FeCo3 (space group #139), neutral O interstitial defect, supercell of 32 atoms, under cobalt-rich conditions by DFT-PBEsol (remark: doubtful) -> formation energy E_f -0.40 eV
Ru3Ni2Al5 (space group #10), Mn substituting for Ru (site 2 of 2), dopant: Mn, 11.1% by DFT-PBEsol -> unit-cell parameter a 6.474 Å, length of lattice vector b 3.011 Å, c 6.478 Å, ⟨d_NN⟩ (dopant site, 14-fold coordination) 2.720 Å, relative change in volume per atom -0.200 %
ScTiNi (space group #62) by HISS -> near-Fermi-level density of states (DOS, window half-width ≈ 0.4 eV) 0.402 states/eV per atom
Y4C2Te (space group R-3m), (11-20) surface, 3.7 Å film by DFT-r2SCAN -> near-Fermi-level density of states (DOS, window half-width ≈ 0.2 eV) 0.479 states/eV per atom
Ag2Te2Se (space group C2/m), (001) surface, 17.1 Å film by DFT-r2SCAN -> near-Fermi-level density of states (DOS, window half-width ≈ 0.2 eV) 0.662 states/eV per atom
Ga5AlN6 (space group #6), neutral Ga-site vacancy (site 1 of 5), 24-atom simulation cell by rMS-RPBEl -> calculated maximum gap around the Fermi energy 0.431 eV, calculated electronic gap between occupied and empty levels 0.359 eV
alpha-iron disilicide, Pt substituting for Si, dopant: Pt, 6.25% by DFT-HSE06 -> near-Fermi-level density of states (DOS, window half-width ≈ 0.4 eV) 0.170 states/eV per atom
(11-20) YTlGeBr6 surface (space group #149), 3.6 Å thick layer by DFT-PBEsol (remark: doubtful: the cell's symmetry or starting geometry may have kept it from a lower structure) -> valence band maximum below the vacuum level 6.26 eV
VB2F8 (space group #12), neutral B-site vacancy, 33 atoms per supercell, pure elements as reference by rVV10 -> formation energy E_f 1.57 eV
Pt2Ge (space group #157), Rh substituting for Ge (site 1 of 2), on 1 of 9 sublattice sites by optB88-vdW -> near-Fermi-level density of states (DOS, window half-width ≈ 0.4 eV) 0.524 states/eV per atom
(110) Ti2MoSb surface (space group #123), 9.6 Å thick layer by HISS -> near-Fermi-level density of states (DOS, window half-width ≈ 0.2 eV) 0.420 states/eV per atom
Ba3As2S8 (space group #164) by rSCAN -> directionally averaged hole effective mass (harmonic mean) 0.778 m_0, median energy of optical excitations 6.463 eV
rock-salt HfN (space group Fm-3m), Mn substituting for Hf, 12.5% Mn by DFT-PBEsol -> DOS spin polarization near E_F -9.17 %
WSTe (space group #160), freestanding sheet, 4-layer-thick film by rVV10 (remark: doubtful) -> valence band maximum below the vacuum level 3.58 eV
(10-11) Hf10Ga6C surface (space group #162), 8.7 Å thick layer by r²SCAN+SOC (remark: doubtful: it includes the strain energy of another functional's geometry) -> surface energy σ 2.08 J/m2
Pd2P (space group #225), Pt substituting for Pd, on 1 of 16 sublattice sites by DFT-r2SCAN -> near-Fermi-level density of states (DOS, window half-width ≈ 0.4 eV) 0.636 states/eV per atom
Rh4Bi3PS4 (space group #146) by PBE0 -> strong-absorption onset (α = 10 μm⁻¹) 2.080 eV, reflectance at 589 nm 50.08 %, 589 nm refractive index 5.784, extinction coefficient k at 589 nm 0.565, 193 nm refractive index 1.753, extinction coefficient k at 193 nm 2.605
GeSi6C (space group #25), As substituting for Si (site 1 of 6), on 1 of 48 sublattice sites by GFN1-xTB (tight binding) -> near-Fermi-level density of states (DOS, window half-width ≈ 0.4 eV) 0.110 states/eV per atom
Zr8In2C3N3 (space group #164), neutral N-site vacancy (site 2 of 2), 48-atom simulation cell by vdW-DF3-opt1 -> near-Fermi-level density of states (DOS, window half-width ≈ 0.4 eV) 0.342 states/eV per atom
Al3B3P4As2 (space group #8), Cd substituting for Al (site 1 of 3), on 1 of 6 sublattice sites by DFT-r2SCAN -> unit-cell parameter a 19.29 Å, length of lattice vector b 3.535 Å, c 6.236 Å, ⟨d_NN⟩ (dopant site, 4-fold coordination) 2.488 Å, relative change in volume per atom 0.699 %
(010) ordered Ga1.5Al0.5Se0.5Te2.5 surface (space group #8), 4.1 Å thick layer by GAM (remark: doubtful: it includes the strain energy of another functional's geometry) -> surface energy σ 0.15 J/m2
(11-20) ordered Rb0.5K0.5AgTe surface (space group #164), 11.8 Å thick layer by r²SCAN+D4 -> valence band maximum below the vacuum level 4.48 eV
tricopper germanide (Cu3Ge) (space group #194) by MS2 -> near-Fermi-level density of states (DOS, window half-width ≈ 0.4 eV) 0.270 states/eV per atom
Cu4Mg2SiGeSe8 (space group Amm2) by PET-OMAD-S+D3(BJ) (machine-learned potential) -> shear modulus (VRH average) 20.71 GPa, Young's modulus E in the Hill approximation 56.56 GPa, frequency of the highest optical mode at Γ in the computed cell 419.0 cm⁻¹, Voigt-Reuss-Hill Poisson ratio ν_VRH 0.365, polycrystalline longitudinal sound velocity 4.381 km s⁻¹, transverse elastic wave velocity in the polycrystal 2.019 km s⁻¹